DFT results

Task: estimate the HSE06 result for the (010) surface of MnNi5 in Cmmm (10.5 Å film) (remark: doubtful: it includes the strain energy of another functional's geometry).
Answer: specific surface energy 2.2 J/m2

Q: What does HSE06 give for the (11-20) surface of InGa3BP5 in R3m (7.6 Å film)?
A: The specific surface energy is 0.5 J/m2.

Q: What does r2SCAN give for the (010) surface of Ru5Rh in Cm (4.0 Å film)?
A: The specific surface energy is 3.2 J/m2.

Task: estimate the PBEsol result for Ti6MoCo5 (001) in Immm, orthorhombic (18.8 Å film).
Answer: specific surface energy 2.2 J/m2

Q: What does r2SCAN give for Ti5Mn4Fe (101) in P4/mmm, tetragonal (5.8 Å film) (remark: doubtful)?
A: The specific surface energy is 2.0 J/m2.

Task: estimate the HISS result for Ti3Se4 (110) in C2/m, monoclinic (6.7 Å film) (remark: doubtful: it includes the strain energy of another functional's geometry).
Answer: specific surface energy 0.7 J/m2

Task: estimate the HSE06 result for Fe2Co2Al7 (010) in C2/m, monoclinic (7.4 Å film) (remark: doubtful: it includes the strain energy of another functional's geometry).
Answer: specific surface energy 1.9 J/m2

Task: estimate the PBEsol result for Mn3Pt2Ni5 (110) in Pmmm, orthorhombic (8.4 Å film).
Answer: specific surface energy 2.1 J/m2

Task: estimate the r2SCAN result for Tb2Pd2In (100) in P4/mbm, tetragonal (3.8 Å film) (remark: doubtful: the cell isn't fully relaxed).
Answer: specific surface energy 1.2 J/m2

Q: What does r2SCAN give for ZrFe4Si2 (001) in P4_2/mnm, tetragonal (7.3 Å film)?
A: The specific surface energy is 2.3 J/m2.

Q: What does PET-MAD-S 1.6 (machine-learned potential) give for the (11-20) surface of ScTaN2 in P63/mmc (4.6 Å film)?
A: The specific surface energy is 3.1 J/m2.

Task: estimate the LDA result for HfTi2Al4 (101) in I4/mmm, tetragonal (12.4 Å film) (remark: doubtful: it includes the strain energy of another functional's geometry).
Answer: specific surface energy 1.9 J/m2

Task: estimate the r2SCAN result for HfZr2Ti2N5 (110) in I4mm, tetragonal (8.9 Å film) (remark: doubtful: it includes the strain energy of another functional's geometry).
Answer: specific surface energy 1.5 J/m2

Task: estimate the r2SCAN result for the (11-20) surface of Mo3Ru2Ni in P-6m2 (5.4 Å film).
Answer: specific surface energy 2.7 J/m2

Q: What does LDA give for Sc2CoSiGe (010) in C2/m, monoclinic (7.8 Å film) (remark: doubtful: it includes the strain energy of another functional's geometry)?
A: The specific surface energy is 2.2 J/m2.

Q: What does PBEsol give for Sc2CrH6 (111) in Fm-3m, cubic (7.5 Å film)?
A: The specific surface energy is 1.1 J/m2.